Computed values

Task: estimate the TM result for NbAu2 (Immm).
Answer: DOS near E_F (about ±0.2 eV) 0.512 states/eV per atom and average Fermi velocity 4.138 10⁵ m/s

Q: What does PBEsol give for FeV3TiZr (#160)?
A: The DOS near E_F (about ±0.2 eV) is 0.939 states/eV per atom.

Task: estimate the PET-OMat-S (machine-learned potential) result for AlGa6N2P5 (#8).
Answer: formation energy per atom -0.36 eV atom⁻¹

Q: What does PET-OMat-S (machine-learned potential) give for OsNb3Zr (#160)?
A: The bulk modulus B_0 is 185 GPa.